Relaxed structures from a DFT study of an O vacancy near the interface of Al2O3 on In0.5Ga0.5As(110)

They can include metastable forms and reference structures, such as a clean host or a free molecule. Learned potentials proposed many of the starting structures, and made any amorphous part.

A periodic cell (Al60As54Ga30H4In24O89), relaxed in r2SCAN:
261
Lattice="11.849 0 0 0 12.4576 0 0.4713 -0.3127 30.4117" pbc="T T T"
As 1.594 4.032 0.198
As 1.589 8.146 0.23
As 7.381 8.218 0.187
As 7.82 4.074 0.415
As 1.556 12.315 0.377
Ga 3.047 6.095 0.528
Ga 9.102 1.855 0.628
Ga 8.91 6.394 0.647
Ga 8.954 10.008 0.723
As 7.735 12.243 0.812
Ga 2.654 1.98 0.939
Ga 2.685 10.206 0.898
H 8.512 12.261 2.111
In 0.191 4.057 2.417
In 6.094 4.081 2.496
In 0.24 8.145 2.48
In 6.058 8.137 2.478
As 4.416 2.037 2.647
As 4.418 6.092 2.607
As 10.402 6.127 2.59
In 0.139 12.276 2.581
As 10.456 1.956 2.667
As 4.391 10.174 2.659
As 10.412 10.169 2.691
In 5.822 12.326 2.72
As 1.668 4.047 4.631
As 7.619 4.026 4.647
As 7.59 8.163 4.634
Ga 8.963 1.942 4.691
Ga 3.039 1.982 4.742
Ga 3.107 6.084 4.697
Ga 8.993 6.109 4.668
As 1.713 8.146 4.662
Ga 8.954 10.233 4.71
As 1.703 12.324 4.702
As 7.564 12.323 4.717
Ga 3.049 10.233 4.751
In 11.923 4.022 6.72
In 6.016 8.163 6.749
In 11.923 8.173 6.713
As 10.32 1.941 6.78
As 4.401 1.958 6.814
In 6.027 4.02 6.759
As 4.417 6.086 6.784
As 10.324 6.096 6.759
As 4.42 10.246 6.803
As 10.321 10.256 6.777
In 6.004 12.338 6.837
In 11.93 12.33 6.766
As 1.631 4.029 8.842
Ga 3.02 6.098 8.829
As 1.647 8.178 8.815
As 7.61 8.176 8.841
Ga 8.966 1.949 8.883
Ga 3.006 1.964 8.878
As 7.603 4.02 8.866
Ga 8.968 6.1 8.85
Ga 3.022 10.251 8.851
Ga 8.961 10.264 8.862
As 1.652 12.332 8.871
As 7.592 12.339 8.921
In 11.892 4.017 10.947
As 4.416 6.095 10.867
In 6.015 8.171 10.93
In 11.888 8.194 10.895
As 4.429 10.249 10.887
In 5.979 -0.1 11.01
As 10.279 1.947 11.004
As 4.374 1.961 10.953
In 6.005 4.007 10.962
As 10.29 6.099 10.953
As 10.272 10.269 10.964
In 11.897 12.335 10.958
Ga 3.039 6.117 12.898
As 1.684 8.201 12.932
As 1.681 4.046 13.006
Ga 8.853 6.078 13
Ga 3.12 10.243 12.965
Ga 8.838 10.313 13.018
As 1.763 12.315 12.981
Ga 8.904 1.931 13.112
Ga 3.065 1.983 13.062
As 7.492 4.006 13.131
As 7.525 8.18 13.071
As 7.46 -0.088 13.18
In 11.735 8.214 14.832
In 11.901 12.233 14.914
As 10.242 6.094 15.017
As 4.259 6.151 15.02
As 10.469 1.922 15.092
In 11.906 4.078 15.06
As 4.433 10.312 15.079
As 10.195 10.283 15.053
As 4.353 1.959 15.226
In 5.947 8.169 15.206
In 5.888 4.09 15.296
In 6.171 -0.058 15.555
Ga 2.464 6.369 16.699
Ga 2.725 9.82 16.765
Ga 2.686 2.157 17.045
As 7.913 3.877 17.01
Ga 8.9 6.129 17.118
As 0.956 8.219 17.141
As 1.764 12.226 17.21
As 7.534 8.19 17.299
Ga 9.182 10.233 17.347
Ga 9.625 1.701 17.42
As 1.326 4.24 17.355
As 7.856 -0.015 17.635
H 3.521 9.555 18.134
O 3.527 6.695 18.24
H 7.34 3.832 18.43
O 10.458 3.052 18.568
O 3.572 1.724 18.766
Al 3.598 -0.046 18.898
O 10.615 0.642 18.913
O 9.949 5.858 18.913
O 5.095 4.248 19.061
Al 11.225 4.621 19.136
Al 0.328 -0.041 19.168
O 5.298 12.126 19.234
Al 3.888 5.437 19.381
Al 3.83 8.014 19.39
O 5.195 9.078 19.491
Al 10.124 9.28 19.526
Al 7.011 8.721 19.726
Al 4.181 2.879 19.944
O 8.777 8.161 19.942
Al 10.907 2.062 20.048
O 0.839 1.418 20.212
O 2.888 4.191 20.168
O 7.049 10.455 20.232
O 0.467 11.015 20.179
O 3.29 11.171 20.199
Al 6.355 0.679 20.268
O 6.04 2.408 20.327
Al 6.401 4.162 20.277
Al 8.982 6.459 20.287
O 2.305 8.425 20.263
Al 5.15 10.648 20.308
O 0.778 5.769 20.369
O 4.524 6.696 20.442
O 7.395 5.633 20.471
O 11.392 8.539 20.603
Al 1.925 10.153 20.574
O 10.979 3.801 20.76
O 9.877 10.559 20.78
Al 0.887 7.449 20.878
O 7.956 0.479 21.047
Al 8.331 11.196 21.152
Al 1.741 4.677 21.42
O 6.751 8.047 21.45
O 3.633 2.104 21.498
Al 5.928 6.463 21.523
O 10.343 1.352 21.648
Al 1.909 1.782 21.571
O 5.38 0.288 21.766
O 5.495 4.611 21.766
Al 11.306 10.107 21.806
O 9.858 6.172 21.854
O 5.052 10.171 22.075
Al 10.23 4.426 22.207
O 1.296 9.891 22.192
Al 8.568 1.57 22.316
O 1.251 3.218 22.357
O 8.813 3.408 22.575
Al 6.565 9.355 22.628
Al 5.034 1.911 22.722
O 2.704 5.422 22.71
O 0.678 7.123 22.698
O 7.857 10.586 22.721
O 1.433 0.543 22.771
Al 11.429 0.566 22.813
Al 10.74 7.319 22.982
Al 4.785 11.638 23.045
O 5.239 6.619 23.131
O 10.569 9.029 23.129
O 6.807 2.096 23.177
O 11.088 11.385 23.191
Al 4.451 5.014 23.279
O 11.281 4.529 23.609
Al 2.01 9.637 23.723
O 8.955 0.577 23.804
O 4.172 0.743 23.93
O 4.487 3.344 23.905
Al 2.055 6.619 23.893
O 2.966 8.184 23.903
Al 7.628 3.456 23.981
Al 0.636 3.108 24.111
O 3.21 10.942 24.071
O 11.347 1.707 24.17
O 6.179 8.734 24.225
O 6.141 11.674 24.154
Al 2.399 0.554 24.291
Al 7.911 11.592 24.276
Al 4.612 7.64 24.406
Al 10.757 10.175 24.534
O 10.213 6.808 24.593
O 6.812 4.749 24.696
O 2.163 2.255 24.782
O 3.708 5.984 24.899
O 0.751 9.791 24.917
Al 9.822 1.543 25.029
O 8.913 10.353 25.036
Al 11.32 5.399 25.189
O 8.827 2.99 25.267
Al 3.771 2.773 25.413
O 0.994 6.426 25.372
Al 5.707 0.248 25.51
O 12.179 3.865 25.722
O 2.14 -0.117 25.938
O 7.461 0.185 25.944
Al 6.596 8.5 25.932
Al 3.254 10.975 25.891
O 7.585 7.005 26.066
Al 9.342 7.058 26.125
O 4.867 8.151 26.156
O 4.932 1.675 26.291
Al 6.868 5.336 26.321
O 10.817 10.305 26.385
O 4.858 11.343 26.367
O 3.071 3.943 26.637
Al 3.848 5.584 26.632
O 10.134 1.451 26.735
O 10.273 5.658 26.696
O 2.535 9.681 26.822
Al 0.669 9.916 26.761
Al 9.036 10.09 26.811
O 7.145 9.805 26.986
Al 8.982 3.037 27.075
Al 1.381 3.659 27.119
Al 1.229 6.795 27.129
O 5.419 5.462 27.17
O 9.482 8.36 27.304
O 2.939 6.924 27.434
O 7.777 4.311 27.466
Al 3.759 8.528 27.519
O 12.186 8.246 27.583
Al 7.853 0.273 27.669
Al 1.78 0.357 27.685
O 0.959 1.992 27.709
Al 5.744 10.659 27.787
O 0.791 5.218 27.894
O 0.551 11.492 27.906
O 9.093 11.489 27.969
Al 4.907 1.225 28.12
O 8.018 1.944 28.13
Al 11.102 1.859 28.156
O 10.396 3.491 28.238
O 6.214 -0.147 28.319
O 3.352 0.551 28.309
Al 10.895 5.181 28.291
Al 10.704 8.227 28.629
O 4.721 9.513 28.553
Al 10.767 11.481 28.743
Al 6.986 3.301 28.804
O 5.441 2.609 28.96
O 10.543 6.557 29.325
O 10.715 0.724 29.429
O 10.615 9.812 29.471
H 4.583 5.788 29.79

A periodic cell (Al60As54Ga30H4In24O89, charge +1, net moment 1 μB), relaxed in r2SCAN:
261
Lattice="11.849 0 0 0 12.4576 0 0.4713 -0.3127 30.4117" pbc="T T T"
As 1.588 4.03 0.187
As 1.581 8.14 0.22
As 7.367 8.225 0.183
As 7.818 4.086 0.418
As 1.548 12.311 0.365
Ga 3.041 6.09 0.519
Ga 9.091 1.868 0.632
Ga 8.899 6.409 0.653
Ga 8.937 10.016 0.725
As 7.724 12.251 0.804
Ga 2.646 1.975 0.927
Ga 2.68 10.201 0.879
H 8.504 12.267 2.102
In 0.182 4.05 2.404
In 6.086 4.072 2.488
In 0.234 8.139 2.469
In 6.046 8.129 2.47
As 4.408 2.027 2.636
As 4.411 6.081 2.598
As 10.398 6.122 2.586
As 4.382 10.165 2.646
In 0.13 12.266 2.568
As 10.452 1.949 2.666
As 10.405 10.16 2.684
In 5.812 12.316 2.705
As 1.663 4.027 4.617
As 7.615 4.005 4.637
As 1.711 8.125 4.649
As 7.586 8.142 4.622
Ga 8.958 1.922 4.683
Ga 3.033 1.961 4.726
Ga 3.101 6.062 4.684
Ga 8.987 6.089 4.658
Ga 3.043 10.213 4.734
Ga 8.948 10.212 4.697
As 1.699 12.304 4.688
As 7.56 12.302 4.699
In 6.024 3.988 6.742
In 11.92 3.991 6.702
As 10.322 6.065 6.75
In 6.013 8.131 6.731
In 11.92 8.14 6.691
In 11.927 12.298 6.747
As 4.398 1.927 6.799
As 10.321 1.909 6.772
As 4.416 6.054 6.771
As 4.418 10.214 6.786
As 10.322 10.223 6.762
In 5.998 12.307 6.808
As 1.631 3.988 8.828
Ga 3.022 6.055 8.811
Ga 8.967 6.056 8.834
As 1.649 8.134 8.793
As 7.61 8.133 8.826
Ga 3.02 10.207 8.826
Ga 8.962 10.219 8.837
Ga 3.004 1.924 8.855
Ga 8.966 1.906 8.865
As 7.605 3.976 8.851
As 1.655 12.29 8.854
As 7.598 12.295 8.888
As 4.376 1.911 10.934
In 6.01 3.954 10.937
In 11.898 3.97 10.929
As 4.422 6.039 10.853
As 10.292 6.047 10.94
In 6.017 8.117 10.908
In 11.892 8.134 10.864
As 4.429 10.194 10.865
As 10.284 10.216 10.939
In 11.903 12.285 10.935
As 10.288 1.897 10.994
In 5.976 12.306 10.951
Ga 3.061 6.042 12.886
As 1.696 8.118 12.899
Ga 3.105 10.171 12.923
Ga 3.065 1.927 13.032
As 1.68 3.982 13
Ga 8.869 6.024 12.987
As 7.538 8.124 13.049
Ga 8.852 10.246 12.976
As 1.766 12.257 12.966
Ga 8.912 1.88 13.088
As 7.51 3.952 13.108
As 7.477 12.309 13.113
In 11.77 8.12 14.805
In 11.946 12.176 14.929
As 10.246 6.022 15.021
As 4.296 6.078 15.011
As 4.396 10.193 15.048
As 10.243 10.209 14.995
As 10.478 1.85 15.1
In 11.926 4.024 15.069
As 4.353 1.925 15.209
In 5.978 8.094 15.182
In 5.936 4.014 15.266
In 6.05 12.292 15.377
Ga 2.51 6.345 16.686
Ga 2.701 9.786 16.766
Ga 2.712 2.165 17.051
As 7.925 3.788 17.064
Ga 8.946 6.045 17.144
As 0.957 8.164 17.129
As 1.805 12.231 17.224
As 8.016 12.237 17.208
As 7.535 8.075 17.302
Ga 9.252 9.996 17.267
Ga 9.681 1.773 17.448
As 1.36 4.237 17.355
H 3.52 9.52 18.125
O 3.549 6.711 18.234
H 7.307 3.783 18.456
O 10.545 3.101 18.579
O 3.605 1.752 18.784
Al 3.678 -0.011 18.89
O 10.606 0.687 18.902
O 9.97 5.865 18.931
O 5.109 4.284 19.091
Al 0.335 0 19.161
Al 11.288 4.676 19.193
O 5.405 12.204 19.27
Al 3.901 5.474 19.397
Al 3.845 8.047 19.368
O 5.233 9.092 19.459
Al 10.141 9.277 19.53
Al 7.039 8.718 19.727
Al 4.175 2.924 19.969
O 8.794 8.168 19.953
Al 10.924 2.105 20.068
O 3.356 11.178 20.147
O 0.837 1.448 20.224
O 2.888 4.234 20.178
O 7.1 10.464 20.179
O 0.501 11.053 20.163
Al 6.394 4.205 20.328
Al 8.992 6.468 20.301
O 2.321 8.453 20.252
Al 5.208 10.653 20.28
O 6.033 2.458 20.365
O 0.771 5.785 20.369
O 4.531 6.74 20.448
Al 6.275 0.749 20.453
O 7.4 5.66 20.488
O 11.416 8.568 20.594
Al 1.962 10.19 20.559
O 10.975 3.827 20.793
O 9.899 10.589 20.751
Al 0.905 7.476 20.879
O 7.934 0.506 21.026
Al 8.349 11.215 21.134
Al 1.75 4.707 21.446
O 3.62 2.157 21.526
Al 5.919 6.508 21.548
O 6.759 8.083 21.459
O 10.331 1.367 21.643
Al 1.9 1.815 21.593
O 5.492 4.66 21.803
Al 11.326 10.136 21.797
O 5.309 0.342 21.853
O 9.863 6.195 21.867
O 5.084 10.22 22.053
Al 10.219 4.451 22.235
O 1.322 9.931 22.178
Al 8.566 1.596 22.317
O 1.242 3.252 22.376
O 8.798 3.43 22.58
Al 6.574 9.387 22.643
O 2.712 5.453 22.727
O 0.686 7.145 22.694
O 7.855 10.632 22.705
O 1.427 0.576 22.791
Al 11.418 0.595 22.824
Al 4.984 1.957 22.806
Al 10.748 7.343 22.993
O 10.577 9.055 23.11
Al 4.754 11.639 23.092
O 6.783 2.124 23.185
O 5.234 6.669 23.152
O 11.085 11.409 23.177
Al 4.46 5.058 23.327
O 11.271 4.56 23.631
Al 2.008 9.659 23.723
O 8.947 0.605 23.8
O 4.466 3.379 23.946
Al 2.055 6.643 23.911
O 2.96 8.207 23.911
O 4.147 0.768 23.996
Al 7.611 3.481 23.992
Al 0.622 3.143 24.137
O 3.229 10.94 24.079
O 11.331 1.739 24.174
O 6.171 8.782 24.238
O 6.132 11.699 24.168
Al 2.371 0.605 24.327
Al 7.902 11.622 24.284
Al 4.604 7.682 24.429
Al 10.75 10.196 24.525
O 10.216 6.847 24.604
O 6.785 4.776 24.697
O 2.146 2.298 24.811
O 3.709 6.012 24.918
O 0.747 9.818 24.908
Al 9.805 1.571 25.038
O 8.9 10.371 25.025
Al 11.314 5.431 25.212
O 8.812 3.018 25.271
O 0.991 6.454 25.384
Al 5.699 0.274 25.532
Al 3.759 2.802 25.459
O 12.166 3.895 25.746
O 2.121 -0.103 25.948
O 7.461 0.213 25.946
Al 6.592 8.534 25.946
Al 3.248 10.998 25.903
O 7.576 7.034 26.063
Al 9.334 7.091 26.133
O 4.862 8.188 26.172
O 4.937 1.71 26.316
Al 6.858 5.366 26.326
O 10.808 10.328 26.365
O 4.85 11.369 26.381
O 10.123 1.481 26.74
O 3.058 3.976 26.668
Al 3.84 5.614 26.657
O 10.257 5.688 26.705
O 2.523 9.707 26.829
Al 0.656 9.943 26.759
Al 9.033 10.12 26.807
O 7.141 9.839 26.995
Al 8.972 3.067 27.082
Al 1.221 6.827 27.146
Al 1.366 3.688 27.15
O 5.414 5.493 27.181
O 9.472 8.393 27.309
O 2.932 6.956 27.446
O 7.767 4.34 27.469
Al 3.749 8.56 27.536
O 12.172 8.277 27.585
Al 7.852 0.3 27.674
Al 1.765 0.375 27.705
O 0.946 2.012 27.718
Al 5.738 10.687 27.803
O 0.776 5.252 27.909
O 0.531 11.513 27.909
O 9.095 11.516 27.966
Al 4.903 1.252 28.141
O 8.007 1.972 28.132
Al 11.089 1.884 28.164
O 10.388 3.519 28.243
O 6.212 -0.119 28.326
O 3.345 0.579 28.31
Al 10.88 5.21 28.302
Al 10.692 8.254 28.637
O 4.711 9.545 28.57
Al 6.977 3.329 28.812
Al 10.757 11.506 28.763
O 5.433 2.635 28.982
O 10.53 6.586 29.333
O 10.704 0.751 29.439
O 10.603 9.835 29.479
H 4.576 5.786 29.78

A periodic cell (Al60As54Ga30H4In24O89), relaxed in r2SCAN:
261
Lattice="11.849 0 0 0 12.4576 0 0.4713 -0.3127 30.4117" pbc="T T T"
As 1.669 4.137 0.129
As 1.64 8.243 0.174
As 7.364 8.272 0.186
As 1.646 12.448 0.297
As 7.817 4.151 0.428
Ga 3.11 6.204 0.479
Ga 9.072 1.91 0.654
Ga 8.898 6.463 0.666
Ga 8.944 10.035 0.737
Ga 2.782 2.108 0.85
Ga 2.747 10.308 0.805
As 7.732 12.287 0.802
H 8.544 12.302 2.081
In 0.244 4.137 2.348
In 0.293 8.228 2.432
In 6.13 4.175 2.505
In 6.071 8.222 2.477
In 0.189 12.368 2.491
As 10.503 2.04 2.626
As 4.471 2.126 2.62
As 4.447 6.174 2.578
As 10.454 6.207 2.552
As 4.417 10.268 2.602
As 10.465 10.251 2.644
In 5.859 12.406 2.708
As 1.713 4.125 4.574
As 7.687 4.113 4.621
Ga 9.062 6.192 4.637
As 1.76 8.226 4.618
As 7.658 8.247 4.589
As 1.75 12.406 4.622
Ga 9.027 2.027 4.654
Ga 3.085 2.062 4.696
Ga 3.146 6.162 4.662
Ga 3.091 10.314 4.692
Ga 9.02 10.32 4.669
As 7.628 12.408 4.675
In 0.151 -0.045 6.7
As 10.393 2.022 6.725
In 0.142 4.101 6.676
In 6.093 4.101 6.722
As 4.484 6.167 6.731
As 10.395 6.176 6.723
In 6.087 8.241 6.699
In 0.14 8.252 6.68
As 4.491 10.325 6.722
As 10.395 10.337 6.723
In 6.074 -0.041 6.789
As 4.471 2.036 6.757
As 1.743 -0.048 8.785
Ga 3.098 2.039 8.831
Ga 9.05 2.03 8.821
As 1.725 4.105 8.782
As 7.681 4.097 8.814
Ga 3.097 6.179 8.779
Ga 9.047 6.175 8.813
As 1.732 8.258 8.766
As 7.69 8.252 8.782
Ga 3.108 10.329 8.77
Ga 9.044 10.338 8.804
As 7.681 -0.042 8.854
As 4.489 6.169 10.818
As 4.511 10.327 10.796
In 6.072 -0.03 10.933
In 12.004 -0.045 10.875
As 4.467 2.03 10.912
As 10.395 2.032 10.909
In 6.084 4.094 10.902
In 12.015 4.092 10.9
As 10.412 6.171 10.897
In 6.087 8.239 10.859
In 12.001 8.264 10.867
As 10.387 10.338 10.879
As 1.798 -0.081 12.928
Ga 3.154 6.18 12.881
As 1.797 8.261 12.908
Ga 3.198 10.327 12.867
Ga 8.944 10.357 12.908
As 7.62 -0.006 13.042
Ga 3.154 2.008 13.03
Ga 9.009 2.041 12.988
As 1.806 4.097 12.963
As 7.631 4.119 13.027
Ga 9.032 6.173 12.971
As 7.65 8.232 12.963
In 11.874 -0.114 14.848
In 11.983 8.339 14.934
As 10.293 10.292 14.934
As 4.617 10.399 14.882
As 10.479 2.049 14.991
In 12.066 4.102 15.038
As 4.413 6.196 14.999
As 10.467 6.179 15.009
In 6.02 4.099 15.143
In 6.069 8.236 15.069
As 4.494 1.994 15.174
In 6.29 -0.017 15.354
Ga 2.619 6.476 16.685
Ga 3.062 10.361 16.742
As 1.62 -0.066 16.908
Ga 2.817 2.051 17.016
As 7.939 3.834 16.994
Ga 9.042 6.018 17.018
As 7.667 8.088 17.192
As 1.411 8.534 17.156
Ga 9.171 10.282 17.157
Ga 9.625 1.773 17.327
As 1.513 4.282 17.322
As 7.88 -0.023 17.483
H 4.036 10.525 17.984
H 7.187 3.989 18.304
O 3.586 6.633 18.323
O 10.837 2.835 18.467
O 3.389 1.441 18.902
O 9.975 5.551 18.875
O 10.482 0.499 19.021
O 4.958 4.055 19.132
Al 11.351 4.452 19.113
Al 10.921 11.319 19.089
Al 2.08 0.134 19.272
Al 3.76 5.267 19.392
Al 3.839 7.828 19.583
Al 7.01 8.416 19.609
O 5.135 9.009 19.559
Al 9.7 9.098 19.678
O 8.004 9.859 19.656
O 0.73 11.148 19.668
O 8.743 7.661 19.932
Al 11.171 1.821 19.97
Al 4.006 2.673 19.995
O 6.228 11.559 20.048
O 2.752 4.067 20.237
O 3.147 11.263 20.229
O 1.098 1.339 20.282
Al 8.98 6.018 20.261
O 2.271 8.345 20.342
Al 4.812 10.603 20.294
O 5.916 2.291 20.407
Al 6.223 4.006 20.384
O 0.687 5.684 20.398
O 7.324 5.38 20.534
O 4.484 6.477 20.532
Al 1.829 10.087 20.487
O 11.277 8.546 20.6
Al 6.286 0.666 20.746
O 10.031 10.726 20.689
Al 8.053 11.192 20.726
O 10.946 3.6 20.756
Al 0.76 7.381 20.876
O 8.018 0.512 21.097
O 6.651 7.933 21.38
Al 1.631 4.593 21.497
Al 5.908 6.303 21.606
O 10.647 1.182 21.683
O 3.534 2.139 21.684
Al 1.848 1.766 21.807
O 5.423 4.481 21.915
O 9.804 5.912 21.879
Al 11.147 9.948 21.921
O 5.222 0.404 22.073
O 1.153 9.962 22.119
O 4.942 10.179 22.076
Al 8.986 1.389 22.223
Al 10.191 4.181 22.251
O 7.73 10.471 22.362
O 1.122 3.179 22.535
Al 6.418 9.248 22.525
O 8.723 3.124 22.603
O 2.592 5.427 22.715
O 0.539 7.071 22.689
O 1.397 0.48 22.967
Al 4.807 1.963 23.002
Al 10.6 7.139 22.996
Al 11.448 0.409 23.051
O 10.392 8.87 23.128
O 5.175 6.574 23.179
Al 4.733 11.592 23.221
Al 4.293 5.014 23.335
O 10.992 11.229 23.252
O 8.911 0.42 23.705
O 11.11 4.374 23.732
Al 1.938 9.659 23.68
O 2.864 8.174 23.802
O 6.431 1.95 23.893
Al 1.934 6.615 23.907
Al 7.931 11.363 23.921
Al 7.576 3.284 24.108
O 4.255 3.408 24.055
O 3.186 10.88 24.12
O 4.072 0.72 24.161
O 6.103 8.734 24.162
O 6.234 11.666 24.176
Al 0.446 2.979 24.314
O 11.16 1.538 24.37
Al 4.497 7.644 24.393
Al 2.328 0.555 24.492
O 6.924 4.749 24.645
O 10.11 6.719 24.625
Al 10.688 10.022 24.558
O 3.562 6.025 24.906
O 0.669 9.673 24.877
O 8.833 10.244 24.928
O 2.044 2.225 24.971
Al 9.478 1.256 25.229
Al 5.976 0.637 25.277
O 8.802 2.901 25.345
Al 11.212 5.33 25.268
O 0.881 6.396 25.385
Al 3.676 2.782 25.591
O 12.072 3.834 25.87
Al 6.53 8.513 25.879
O 2.034 -0.219 26.039
O 7.701 0.449 25.96
Al 3.309 11.012 25.958
O 7.504 7.017 26.061
O 4.796 8.178 26.113
Al 9.254 7.037 26.156
O 5.006 1.799 26.341
Al 6.837 5.31 26.275
O 10.749 10.324 26.331
O 4.915 11.47 26.297
Al 3.757 5.608 26.636
O 2.974 3.984 26.745
Al 0.628 9.949 26.741
O 10.172 5.646 26.761
O 2.497 9.699 26.805
Al 8.965 10.101 26.764
O 10.067 1.402 26.879
O 7.115 9.822 26.907
Al 8.966 3.045 27.147
O 5.354 5.436 27.057
Al 1.16 6.821 27.134
Al 1.304 3.667 27.27
O 9.434 8.378 27.281
O 2.879 6.959 27.429
O 7.715 4.307 27.476
Al 3.714 8.562 27.51
O 12.127 8.282 27.567
Al 7.908 0.334 27.727
Al 5.74 10.734 27.684
Al 1.743 0.309 27.821
O 0.928 1.966 27.818
O 0.721 5.276 27.948
O 0.475 11.449 27.949
O 9.064 11.457 27.972
Al 4.95 1.214 28.088
O 3.381 0.557 28.233
Al 11.069 1.847 28.237
O 6.267 -0.126 28.297
O 8.021 1.987 28.268
O 10.388 3.499 28.306
Al 10.834 5.206 28.349
O 4.715 9.585 28.471
Al 10.649 8.255 28.618
Al 10.709 11.477 28.79
Al 6.94 3.322 28.855
O 5.416 2.574 29.035
O 10.5 6.607 29.347
O 10.689 0.703 29.503
O 10.578 9.81 29.493
H 4.658 5.899 29.748
